We ran transition-state theory on HSE06-D3(BJ)//r2SCAN+rVV10 on the reaction NH2* + tBuCOOH → O2CtBu* + NH3 (tBuCOOH = pivalic acid) on non-crystalline Si<sub>3</sub>N<sub>4</sub> with 4.3 surface NH<sub>2</sub> and 4.3 surface NH per square nanometer (1.16 nm² slab cell, gas phase at 10 Pa) (remark: r2SCAN+rVV10 missed its lab check on sticking probabilities; its edge-sharing tetrahedra may be unusually reactive; one patch of a glass that a learned potential made; the slab has a lower form) and found that its log10 of the net rate per site in s⁻¹, ignoring competing reactions (150 °C) is 1.3, its log10 of the net rate per site in s⁻¹, ignoring competing reactions (250 °C) is 0.9, its log10 of the net rate per site in s⁻¹, ignoring competing reactions (350 °C) is 0.7 and its log10 of the net rate per site in s⁻¹, ignoring competing reactions (450 °C) is 0.5.

We ran transition-state theory on ωB97M-V//r2SCAN+rVV10 on the reaction Ru(dmbd)(CO)3 → Ru(dmbd)(CO)2* + CO (Ru(dmbd)(CO)3 = tricarbonyl(2,3-dimethylbutadiene)ruthenium) at a full inhibitor layer of trimethoxy(propyl)silane (bound by Si(nPr)(OMe)3 + H* → SiC5H13O2* + CH4O; 2.8 per nm²) on amorphous SiO2 with 4.1 OH per nm² (1.45 nm² cell, gas at 10 Pa) (remark: not checked against measurements; from a constrained structure, not a true saddle; one patch of a glass that a learned potential made; the final products' energy is unknown; the slab has a lower form; with estimated vibrations) and found that its log10 of the net rate per site in s⁻¹, ignoring competing reactions (150 °C) is -52.1, its log10 of the net rate per site in s⁻¹, ignoring competing reactions (250 °C) is -42.8 and its log10 of the net rate per site in s⁻¹, ignoring competing reactions (350 °C) is -36.5.

When the reaction [C2H3O2]* + Mo(MeCp)(CO)2(NO) → [C2H3O2]Mo(MeCp)(CO)(NO)* + CO (Mo(MeCp)(CO)2(NO) = dicarbonyl(methylcyclopentadienyl)(nitrosyl)molybdenum) at a full inhibitor layer of acetic acid (bound by AcOH + OH* → C2H3O2* + H2O; 5.4 per nm²) on a-Al<sub>2</sub>O<sub>3</sub> (7.2 OH/nm²) (1.11 nm² slab cell, gas phase at 10 Pa) is calculated with transition-state theory on ωB97M-V//r2SCAN+rVV10 (remark: not checked against measurements; from a constrained structure, not a true saddle; one patch of a glass that a learned potential made; the reference layer relaxed to a lower form; the slab has a lower form; with estimated vibrations), the log10 of the net rate per site in s⁻¹, ignoring competing reactions (150 °C) is -11.7, the log10 of the net rate per site in s⁻¹, ignoring competing reactions (250 °C) is -9.9 and the log10 of the net rate per site in s⁻¹, ignoring competing reactions (350 °C) is -8.7.

When the reaction O-[C4H12NSi]* + HfCp2Me2 → O-Hf(C5H5)2Me* + [C4H12NSi]Me (HfCp2Me2 = bis(cyclopentadienyl)dimethylhafnium) at a full inhibitor layer of bis(dimethylamino)dimethylsilane (bound by SiMe2(NMe2)2 + H* → SiC4H12N* + C2H7N; 1.7 per nm²), less one molecule per cell, on a-HfO<sub>2</sub> (6.7 OH/nm²) (1.19 nm² slab cell, gas phase at 10 Pa) is calculated with transition-state theory on optB88-vdW//r2SCAN+rVV10 (remark: not checked against measurements; an unconfirmed saddle; one patch of a glass that a learned potential made; other bonds change too; with estimated vibrations), the log10 of the net rate per site in s⁻¹, ignoring competing reactions (150 °C) is -22.2, the log10 of the net rate per site in s⁻¹, ignoring competing reactions (250 °C) is -17.6 and the log10 of the net rate per site in s⁻¹, ignoring competing reactions (350 °C) is -15.2.

We ran transition-state theory on r2SCAN+rVV10 on the reaction HfCl4 → HfCl3* + Cl* at a full inhibitor layer of (dimethylamino)trimethylsilane (bound by SiMe3(NMe2) → SiC5H14N* + ½ H2; 2.0 per nm²), less one molecule per cell, on clean W(110) surface (1.48 nm² slab cell, gas phase at 10 Pa) (remark: not checked against measurements; the product can fall back, so it assumes a further step that takes 1 s; with estimated vibrations) and found that its log10 of the net rate per site in s⁻¹, ignoring competing reactions (150 °C) is -2.4, its log10 of the net rate per site in s⁻¹, ignoring competing reactions (250 °C) is -1.9 and its log10 of the net rate per site in s⁻¹, ignoring competing reactions (350 °C) is -1.5.

We ran transition-state theory on optB88-vdW//r2SCAN+rVV10 on the reaction Hf(NMe2)4 → C8H23HfN4* + H* (by C-H scission; Hf(NMe2)4 = tetrakis(dimethylamido)hafnium) at a full inhibitor layer of pyridine (bound by pyridine → pyridine*; 2.5 per nm²) on clean Ru(0001) surface (1.57 nm² slab cell, gas phase at 10 Pa) (remark: not checked against measurements; an unconfirmed saddle; assumes that the H is carried off; the inhibitors move aside, over an unknown barrier; with estimated vibrations) and found that its log10 of the net rate per site in s⁻¹, ignoring competing reactions (150 °C) is -4.3, its log10 of the net rate per site in s⁻¹, ignoring competing reactions (250 °C) is -4.8 and its log10 of the net rate per site in s⁻¹, ignoring competing reactions (350 °C) is -5.1.

We ran transition-state theory on rev-vdW-DF2//r2SCAN+rVV10 on the reaction [C6H17N2Si]* + Mo(PhEt)2 → [C6H17N2Si]Mo(PhEt)* + PhEt (Mo(PhEt)2 = bis(ethylbenzene)molybdenum) at a full inhibitor layer of bis(dimethylamino)dimethylsilane (bound by SiMe2(NMe2)2 → SiC6H17N2* + ½ H2; 2.0 per nm²) on clean Mo(110) surface (1.54 nm² slab cell, gas phase at 10 Pa) (remark: not checked against measurements; a structure isn't fully relaxed; an unconfirmed saddle; with estimated vibrations) and found that its log10 of the net rate per site in s⁻¹, ignoring competing reactions (150 °C) is -27.0, its log10 of the net rate per site in s⁻¹, ignoring competing reactions (250 °C) is -21.5 and its log10 of the net rate per site in s⁻¹, ignoring competing reactions (350 °C) is -17.9.